Calculated properties

According to HSE06 (partly with r2SCAN force constants) + T-matrix and Boltzmann transport, Mo at the Si position in 4H-SiC (4H phase, silicon k position, q = +2, 1×10²⁶ defects/m³, no scattering by free electrons or holes) (remark: the same calculation in r2SCAN missed its lab check on dopants that give free carriers; the defect's scattering is probably a little low; from a small supercell, whose images affect the defect strongly) has a mean phonon scattering rate at 2 THz due solely to defect-induced IFC changes of 0.22 ns⁻¹, a mean phonon scattering rate at 3 THz due solely to defect-induced IFC changes of 1.1 ns⁻¹, a mean phonon scattering rate at 4 THz due solely to defect-induced IFC changes of 3.5 ns⁻¹, a mean phonon scattering rate at 6 THz due solely to defect-induced IFC changes of 19 ns⁻¹, a mean phonon scattering rate at 8 THz due solely to defect-induced IFC changes of 70 ns⁻¹ and a mean phonon scattering rate at 12 THz due solely to defect-induced IFC changes of 51 ns⁻¹.
According to r2SCAN + T-matrix and Boltzmann transport, Sb on Ga's site in α-Ga2O3 [R-3c] (charge +2, no free-carrier scattering, 1e20 defects/cm³) (remark: this method missed its lab check on dopants that give free carriers; the defect's scattering is probably a little low) has a mean phonon scattering rate at 1.5 THz due solely to defect-induced IFC changes of 0.47 ns⁻¹, a mean phonon scattering rate at 2 THz due solely to defect-induced IFC changes of 1.8 ns⁻¹, a mean phonon scattering rate at 3 THz due solely to defect-induced IFC changes of 13 ns⁻¹, a mean phonon scattering rate at 4 THz due solely to defect-induced IFC changes of 50 ns⁻¹, a mean phonon scattering rate at 6 THz due solely to defect-induced IFC changes of 37 ns⁻¹ and a mean phonon scattering rate at 8 THz due solely to defect-induced IFC changes of 89 ns⁻¹.
At the r2SCAN + T-matrix and Boltzmann transport level, Ti at the In position in ZnInGaO<sub>4</sub> [No. 160] (ordered model, q = +1, n<sub>def</sub> = 1×10²⁰ cm⁻³, without phonon-carrier scattering) (remark: this method missed its lab check on dopants that give free carriers; the defect's scattering is probably a little low; the change in the bonds probably reaches beyond the atoms calculated; the real, disordered material conducts heat much less well) shows a mean phonon scattering rate at 0.5 THz due solely to defect-induced IFC changes of 0.0055 ns⁻¹, a mean phonon scattering rate at 1 THz due solely to defect-induced IFC changes of 0.077 ns⁻¹, a mean phonon scattering rate at 1.5 THz due solely to defect-induced IFC changes of 0.49 ns⁻¹, a mean phonon scattering rate at 2 THz due solely to defect-induced IFC changes of 3.0 ns⁻¹, a mean phonon scattering rate at 3 THz due solely to defect-induced IFC changes of 43 ns⁻¹ and a mean phonon scattering rate at 4 THz due solely to defect-induced IFC changes of 54 ns⁻¹.
At the HSE06 (partly with r2SCAN force constants) + T-matrix and Boltzmann transport level, interstitial Zn in diamond-cubic Ge (with 1 × 10²⁰ cm⁻³ of charge-neutral defects) (remark: the same calculation in r2SCAN missed its lab check; from a small supercell, whose images affect the defect strongly) shows a mean phonon scattering rate at 0.5 THz due solely to defect-induced IFC changes of 0.032 ns⁻¹, a mean phonon scattering rate at 1 THz due solely to defect-induced IFC changes of 0.51 ns⁻¹, a mean phonon scattering rate at 1.5 THz due solely to defect-induced IFC changes of 4.3 ns⁻¹, a mean phonon scattering rate at 2 THz due solely to defect-induced IFC changes of 62 ns⁻¹, a mean phonon scattering rate at 3 THz due solely to defect-induced IFC changes of 33 ns⁻¹ and a mean phonon scattering rate at 4 THz due solely to defect-induced IFC changes of 28 ns⁻¹.
At the HSE06 (partly with r2SCAN force constants) + T-matrix and Boltzmann transport level, C at the Al position in wurtzite AlN (1×10²⁰ cm⁻³ defects in the -1 charge state, C displaced from the lattice site on relaxation, without phonon–carrier scattering) (remark: the same calculation in r2SCAN missed its lab check on dopants that give free carriers; the defect's scattering is probably a little low) shows a mean phonon scattering rate at 2 THz due solely to defect-induced IFC changes of 0.39 ns⁻¹, a mean phonon scattering rate at 3 THz due solely to defect-induced IFC changes of 2.3 ns⁻¹, a mean phonon scattering rate at 4 THz due solely to defect-induced IFC changes of 8.9 ns⁻¹, a mean phonon scattering rate at 6 THz due solely to defect-induced IFC changes of 120 ns⁻¹, a mean phonon scattering rate at 8 THz due solely to defect-induced IFC changes of 130 ns⁻¹ and a mean phonon scattering rate at 12 THz due solely to defect-induced IFC changes of 130 ns⁻¹.
At the PBEsol (partly with r2SCAN force constants) + T-matrix and Boltzmann transport level, Ge on Al's site in zinc-blende AlAs [F-43m] (charge +1, no free-carrier scattering, 1e20 defects/cm³) (remark: the same calculation in r2SCAN missed its lab check on dopants that give free carriers; the defect's scattering is probably a little low) shows a mean phonon scattering rate at 0.5 THz due solely to defect-induced IFC changes of 0.0015 ns⁻¹, a mean phonon scattering rate at 1 THz due solely to defect-induced IFC changes of 0.039 ns⁻¹, a mean phonon scattering rate at 1.5 THz due solely to defect-induced IFC changes of 0.29 ns⁻¹, a mean phonon scattering rate at 2 THz due solely to defect-induced IFC changes of 2.9 ns⁻¹, a mean phonon scattering rate at 3 THz due solely to defect-induced IFC changes of 16 ns⁻¹ and a mean phonon scattering rate at 4 THz due solely to defect-induced IFC changes of 15 ns⁻¹.
At the r2SCAN + T-matrix and Boltzmann transport level, V on C's site in C [Fd-3m] (charge -1, 2 unpaired electrons, no free-carrier scattering, 1e20 defects/cm³) (remark: this method missed its lab check on dopants that give free carriers; leaves out scattering by the defect's spin or reorientation) shows a mean phonon scattering rate at 4 THz due solely to defect-induced IFC changes of 0.58 ns⁻¹, a mean phonon scattering rate at 6 THz due solely to defect-induced IFC changes of 3.4 ns⁻¹, a mean phonon scattering rate at 8 THz due solely to defect-induced IFC changes of 15 ns⁻¹, a mean phonon scattering rate at 12 THz due solely to defect-induced IFC changes of 350 ns⁻¹, a mean phonon scattering rate at 16 THz due solely to defect-induced IFC changes of 180 ns⁻¹ and a mean phonon scattering rate at 24 THz due solely to defect-induced IFC changes of 110 ns⁻¹.
At the PBEsol (partly with r2SCAN force constants) + T-matrix and Boltzmann transport level, Mn at the Ge position in zinc-blende GeSi (ordered host lattice, charge-neutral defect with 3 unpaired electron spins, N<sub>defect</sub> = 1 x 10^20 cm^-3) (remark: the same calculation in r2SCAN missed its lab check; leaves out scattering by the defect's spin or reorientation; rough, as its electronic state depends on the k-points; the real, disordered material conducts heat much less well) shows a mean phonon scattering rate at 0.5 THz due solely to defect-induced IFC changes of 0.86 ns⁻¹, a mean phonon scattering rate at 1 THz due solely to defect-induced IFC changes of 50 ns⁻¹, a mean phonon scattering rate at 1.5 THz due solely to defect-induced IFC changes of 270 ns⁻¹, a mean phonon scattering rate at 2 THz due solely to defect-induced IFC changes of 77 ns⁻¹, a mean phonon scattering rate at 3 THz due solely to defect-induced IFC changes of 83 ns⁻¹ and a mean phonon scattering rate at 4 THz due solely to defect-induced IFC changes of 78 ns⁻¹.